formula  case  theory  remark  result
non-crystalline SiO2  one HF molecule, passing through a ring of 9 Si and 9 O at one periodic cell's bottleneck, centred 2.19 Å from the nearest atom of the undisturbed structure, closest contact 1.76 Å between H of the gas and O of the glass  r²SCAN+rVV10  not checked against measurements; a learned potential made the glass  activation energy of permeability (peak of the lowest-barrier path across the glass, gas-phase reference) 0.06 eV; energy barrier for diffusion along the easiest path through the glass (highest point minus lowest-energy site) 0.59 eV; ΔE_ZPE for the barrier to permeation 0.08 eV
porous organosilicate glass (SiCOH) with two methyl groups to three Si (modelled as Si27C18O45H54)  one triplet O2 molecule, at one cell's bottleneck, centred 3 Å from the nearest atom of the undisturbed glass, closest contact O to H 2.84 Å  r²SCAN on r²SCAN+rVV10 geometries  not checked against measurements; the glass is a bond-switching model; the search can miss sites where the gas takes an electron or reacts; a lower path may be missing; the top is approximate, as no saddle converged  activation energy of permeability (peak of the lowest-barrier path across the glass, gas-phase reference) -0.04 eV; energy barrier for diffusion along the easiest path through the glass (highest point minus lowest-energy site) 0.01 eV